Calculated properties

At the r2SCAN+rVV10 level, P213 PtAl(100) on P42/nmc HfO2(001) (remark: this method failed a lab check: work of separation) shows a work per unit area to separate the interface into two free surfaces of 1.83 J/m2.